{"compound": "Ga4 Hg1 P4 Se1", "space_group": "R3m, no. 160", "method": "LDA", "remark": "doubtful: it includes the strain energy of another functional's geometry", "ΔH_f [eV/atom]": -0.34}
{"compound": "Mg1 Pb3 S2 Se2", "space_group": "Pmm2, no. 25", "method": "GGA-PBEsol", "ΔH_f [eV/atom]": -0.70}
{"compound": "BaPdZnAl", "space_group": "R3m", "method": "HSE06", "ΔH_f [eV/atom]": -0.55}
{"compound": "Pd1 Se3 Te3 Ti2", "space_group": "R3, no. 146", "method": "LDA", "remark": "doubtful: it includes the strain energy of another functional's geometry", "ΔH_f [eV/atom]": -0.68}
{"compound": "LuAs2O4Cl", "space_group": "P4/mmm", "method": "r²SCAN", "ΔH_f [eV/atom]": -1.88}
{"compound": "Hg2GeSiBi4", "space_group": "I-4", "method": "MACE-MPA-0 (machine-learned potential)", "ΔH_f [eV/atom]": 0.23}
{"compound": "YZrTi2P2", "space_group": "I4mm", "method": "GGA-PBEsol", "ΔH_f [eV/atom]": -1.22}
{"compound": "Pt1 Ru1 W2", "space_group": "Cmmm, no. 65", "method": "GGA-PBEsol", "ΔH_f [eV/atom]": -0.13}
{"compound": "Ge1 Ta1", "space_group": "P-6m2, no. 187", "method": "LDA", "ΔH_f [eV/atom]": -0.20}
{"compound": "B2 Ba1 Mg1 O6 Sr1", "space_group": "Cm, no. 8", "method": "vdW-DF-C09", "remark": "doubtful: it includes the strain energy of another functional's geometry", "ΔH_f [eV/atom]": -3.05}
{"compound": "Ba1 H1 N1", "space_group": "I4mm, no. 107", "observed": "Ba1 H1 N1 (Fm-3m): formation enthalpy = -225 kJ/mol (298 K)", "method": "GGA-PBEsol", "ΔH_f [eV/atom]": -0.71}
{"compound": "Si2 Ti1 Zr1", "space_group": "Amm2, no. 38", "method": "r²SCAN+rVV10", "ΔH_f [eV/atom]": -0.87}
{"compound": "CsRb3Ni2O4", "space_group": "Amm2", "method": "r²SCAN+rVV10", "remark": "doubtful: it includes the strain energy of another functional's geometry", "ΔH_f [eV/atom]": -1.32}
{"compound": "As6 Cd1 Ge3 Zn2", "space_group": "C2, no. 5", "method": "PET-MAD-S 1.6 (machine-learned potential)", "ΔH_f [eV/atom]": -0.16}
{"compound": "CaTlSbBr3Cl3", "space_group": "P1", "method": "PET-OMAD-S (machine-learned potential)", "ΔH_f [eV/atom]": -1.35}
{"compound": "Al2 Fe1 Mn1", "space_group": "P4/mmm, no. 123", "method": "GGA-PBEsol", "ΔH_f [eV/atom]": -0.30}
{"compound": "Ag1 Pd2 Zn6", "space_group": "P-62m, no. 189", "method": "HSE06", "remark": "doubtful: it includes the strain energy of another functional's geometry", "ΔH_f [eV/atom]": -0.31}
{"compound": "Mg2VI6", "space_group": "P-31m", "method": "rev-vdW-DF2", "ΔH_f [eV/atom]": -1.17}
{"compound": "As1 S2 Sc1", "space_group": "C2/c, no. 15", "method": "LAK", "remark": "doubtful: it includes the strain energy of another functional's geometry", "ΔH_f [eV/atom]": -1.10}
{"compound": "Ag1 Ti2 Zr1", "space_group": "P4/mmm, no. 123", "method": "r²SCAN", "ΔH_f [eV/atom]": 0.05}
{"compound": "Al1 Hf1 Se1", "space_group": "P4/nmm, no. 129", "method": "MACE-MPA-0 (machine-learned potential)", "ΔH_f [eV/atom]": -0.76}
{"compound": "Cu2 Mg1 S2", "space_group": "P-3m1, no. 164", "method": "RPA@r²SCAN", "ΔH_f [eV/atom]": -0.87}
{"compound": "Ga1 P1", "space_group": "P-6m2, no. 187", "observed": "Ga1 P1 (cubic, F-43m): formation enthalpy = -102.5 kJ/mol (298 K)", "method": "HSE06", "remark": "doubtful: it includes the strain energy of another functional's geometry", "ΔH_f [eV/atom]": 0.16}
{"compound": "Cu2 Sn1", "space_group": "P-3m1, no. 164", "method": "GGA-PBEsol", "ΔH_f [eV/atom]": 0.14}
{"compound": "Al1 Cu2 Ti1", "space_group": "P4/mmm, no. 123", "method": "HSE06", "remark": "doubtful: it includes the strain energy of another functional's geometry", "ΔH_f [eV/atom]": -0.13}
{"compound": "Al1 As4 In4 P1", "space_group": "I-4m2, no. 119", "method": "PET-OMAD-S (machine-learned potential)", "ΔH_f [eV/atom]": -0.24}
{"compound": "Li1 N2 Ta1", "space_group": "I-42d, no. 122", "method": "LAK", "ΔH_f [eV/atom]": -1.26}
{"compound": "Mo3 O12 W1", "space_group": "Cm, no. 8", "method": "GGA-PBEsol", "ΔH_f [eV/atom]": -2.03}
{"compound": "K5H4Cl", "space_group": "Immm", "method": "LDA", "remark": "doubtful: it includes the strain energy of another functional's geometry", "ΔH_f [eV/atom]": -0.65}
{"compound": "Hf1 Se2 Te2 Ti1", "space_group": "P-3m1, no. 164", "method": "r²SCAN+rVV10", "remark": "doubtful: it includes the strain energy of another functional's geometry", "ΔH_f [eV/atom]": -1.09}
{"compound": "Cu3 Ge1 Mg2", "space_group": "R-3m, no. 166", "method": "PET-OMat-S (machine-learned potential)", "ΔH_f [eV/atom]": -0.18}
{"compound": "Sr2CuInO3S", "space_group": "P4/nmm", "method": "HSE06", "ΔH_f [eV/atom]": -1.91}